According to r2SCAN, a Bi atom occupying a Cu lattice site (Bi_{Cu}) (site 1 of 2) in Cu₃SbS₄ (space group Pmn2₁) (on 1 of 12 sublattice sites) has a cell parameter a of 7.731 Å, a unit-cell parameter b of 6.615 Å, a lattice parameter c of 6.340 Å, an average of the 4 shortest interatomic distances from the doping site of 2.726 Å and a change in average atomic volume of 4.706 %. According to PET-OMAD-S (machine-learned potential), the (001) facet of Pd₆Pt₂Nb (space group C2/m) (film thickness 5.9 Å) has a surface energy σ of 1.70 J m⁻². At the r2SCAN level, a Pd atom occupying a Ni lattice site (Pd_{Ni}) (site 2 of 2) in Al₃Cu₂Ni₂ (space group R3m) (doped with 12.5% palladium) shows a DOS near E_F (about ±0.4 eV) of 0.499 states/eV per atom. According to mTASK, the (100) facet of WHfBaN₄ (space group P2₁/m) (film thickness 10.8 Å) has a CBM depth below vacuum of 1.46 eV. According to HSE06, Ag substituting for Fe in L12 FePd3 (space group Pm-3m) (1 in 8) has a DOS near E_F (about ±0.4 eV) of 0.401 states/eV per atom, a spin polarization ratio near the Fermi energy of -32.91 % and a max. atomic spin moment m_s of 3.842 μB. At the PBEsol level, CePd2Al7In (space group Cm) shows a density of 5.511 g/cm^3, a mean nearest-neighbor separation of 2.579 Å, a cell parameter a of 11.63 Å, a unit-cell parameter b of 4.427 Å, a lattice parameter c of 9.153 Å and an angle β between the conventional lattice vectors a and c of 122.9 degrees. According to r2SCAN, the (110) facet of VK₂Br₆ (space group C2/m) (film thickness 11.7 Å) has a CBM depth below vacuum of 5.74 eV. At the vdW-DF level, a neutral Zn vacancy (V_{Zn}) (next to 4 Nb and 8 Zn) in Zn₆NbZr (space group P4/mmm) (32-atom supercell) shows a DOS near E_F (about ±0.4 eV) of 0.616 states/eV per atom. At the PBEsol level, AlIn₄Mg₅ (space group P4/mmm) shows an E_f of -0.09 eV/atom. According to HSE06, a (110)-cut slab of ZnZrSc₂ (~9 Å thick, indexed on the ordered crystal's axes, outermost Sc replaced by Y) has an electron work function of 3.38 eV. According to r2SCAN, the (101̄1) facet of Co₆Ru (space group R3̄) (film thickness 12.4 Å) has a DOS near E_F (about ±0.2 eV) of 0.775 states/eV per atom, a spin polarization ratio near the Fermi energy of -61.35 % and a max. atomic spin moment m_s of 2.169 μB. At the r2SCAN level, the (0001) facet of Ni₃W (space group P6₃/mmc) (film thickness 8.4 Å) shows a DOS near E_F (about ±0.2 eV) of 0.713 states/eV per atom. According to r2SCAN, Fe5Si (space group Cmmm) (remark: doubtful: it relaxed to a cell whose proportions differ from the given one's by over 8%) has a DOS near E_F (about ±0.2 eV) of 0.641 states/eV per atom, a spin polarization ratio near the Fermi energy of -40.51 %, an isotropic shear modulus μ (Hill approximation) of 38.81 GPa, a polycrystalline Young's modulus (Hill) of 107.7 GPa, a max. atomic spin moment m_s of 2.750 μB and a ν_VRH of 0.388. At the HISS+SOC level, the (11-20) surface of Pb2SnSeTe2 (space group P3m1) (4.4 Å film) (remark: doubtful: it includes the strain energy of another functional's geometry) shows a surface energy σ of 0.14 J m⁻². According to r2SCAN, the (100) surface of YRh2Zn2 (space group P4/mbm) (14.4 Å film) has a mean nearest-neighbor separation of 2.592 Å, a film thickness (nucleus to nucleus) of 12.97 Å and a shortest nearest-neighbor distance of 2.464 Å. According to HSE06, the (112̄0) facet of InNiRbCl₆ (space group P312) (film thickness 6.3 Å) has a max. atomic spin moment m_s of 1.704 μB. According to SOGGA, a neutral Ni-on-Al antisite (Ni_{Al}) in Al₂AgNi (space group P4/mmm) (32-atom supercell) has a DOS near E_F (about ±0.4 eV) of 0.337 states/eV per atom. According to r2SCAN, the (112̄0) facet of ZrScN₂ (space group R3̄m) (film thickness 6.4 Å) has an electron work function of 2.63 eV. According to PBEsol, the (100) facet of SnHfSe₂Te₂ (space group C2/m) (film thickness 6.2 Å) (remark: doubtful) has an electron work function of 5.49 eV. At the r2SCAN level, As substituting for Si in Ti6GaSi (space group P-6m2) (1 in 6) shows a DOS near E_F (about ±0.4 eV) of 0.875 states/eV per atom. At the AM05 level, TaZr₂HfN₄ (space group P3m1) shows a DOS near E_F (about ±0.4 eV) of 0.333 states/eV per atom. According to HSE06, the (0001) facet of RhRu (space group P3̄m1) (film thickness 17.1 Å) has an electron work function of 5.00 eV. At the TPSS level, a Se atom occupying an I lattice site (Se_{I}) in TlScCs₂I₆ (space group R3̄) (on 1 of 18 sublattice sites) shows a total spin magnetic moment of the cell of 1 μB and a max. atomic spin moment m_s of 0.335 μB. At the PBEsol level, an Ir atom occupying a Co lattice site (Ir_{Co}) in CoW (space group P6₃/mmc) (on 1 of 18 sublattice sites) shows a DOS near E_F (about ±0.4 eV) of 0.908 states/eV per atom. At the LDA level, Al2SSe2 (space group Imm2) (remark: doubtful: it includes the strain energy of another functional's geometry) shows an E_f of -0.91 eV/atom. At the r2SCAN level, a Mg atom occupying a Cu lattice site (Mg_{Cu}) in CsCl-type CuPd (on 1 of 16 sublattice sites) shows a cell parameter a of 2.988 Å, an average of the 8 shortest interatomic distances from the doping site of 2.618 Å and a change in average atomic volume of 0.836 %. According to PET-OMat-S (machine-learned potential), a Ga atom occupying an Al lattice site (Ga_{Al}) in AlIn₂ (space group C2/c) (on 1 of 8 sublattice sites) has a substitutional energy of -0.21 eV. At the LDA level, Te substituting for Se in Sc5SeS4 (space group R-3m) (1 in 4) shows a DOS near E_F (about ±0.4 eV) of 0.558 states/eV per atom. According to SevenNet-0 (machine-learned potential), the (100) surface of CaAg2SiSe4 (space group I222) (10.6 Å film) (remark: doubtful: the cells may differ in a second way, such as a distortion that only some of them made, so their differences needn't come from the stated change) has a surface energy σ of 0.18 J m⁻². At the MS-B86bl level, the neutral C interstitial (Cᵢ) in Ga₅AgCa₂ (space group P2₁/m) (vs. pure elements, 32 atoms/cell) (remark: doubtful: it includes the strain energy of another functional's geometry) shows a formation enthalpy of 2.95 eV. At the PBEsol+DMFT level, a Co atom occupying a Bi lattice site (Co_{Bi}) in Bi₂Si₃O₉ (space group P6₃/m) (on 1 of 4 sublattice sites) shows a maximum long-time d-shell magnetic moment in the paramagnetic phase of 3.750 μB and a largest instantaneous d-electron local moment of 3.779 μB. According to PBEsol, C substituting for N (site 5 of 6) in Hf3Zr2TaN6 (space group P3m1) (1 in 24) has a substitutional energy of 1.27 eV.